DFT results

transition-state theory with Eckart tunneling on ωB97M-V//ωB97X-D3(BJ) run on the gas-phase oxidative addition TaHCp2 + CH3OH → TaH2(CH3O)Cp2 (remark: this method missed its lab check on rates; needs a change of spin, so may be far slower; may be far slower at low pressure; a path in another spin may be far faster; strong spin-orbit coupling is left out) finished: log10 of the per-collision reaction probability for the singlet pathway at 100 °C in the high-pressure limit = -6.9, log10 of the per-collision reaction probability for the singlet pathway at 200 °C in the high-pressure limit = -6.7, log10 of the per-collision reaction probability for the singlet pathway at 300 °C in the high-pressure limit = -6.6, log10 of the per-collision reaction probability for the singlet pathway at 400 °C in the high-pressure limit = -6.5
transition-state theory with Eckart tunneling on ωB97M-V//ωB97X-D3(BJ) run on the gas-phase protolysis MoF5 + CH3CH(CH3)OH → Mo(CH3CH(CH3)O)F4 + HF (remark: this method missed its lab check on rates; overstated, as the saddle lies below the reactants) finished: log₁₀ reaction probability per collision (100 °C, high-pressure limit) = -2.6, log₁₀ reaction probability per collision (200 °C, high-pressure limit) = -3.4, log₁₀ reaction probability per collision (300 °C, high-pressure limit) = -3.9, log₁₀ reaction probability per collision (400 °C, high-pressure limit) = -4.3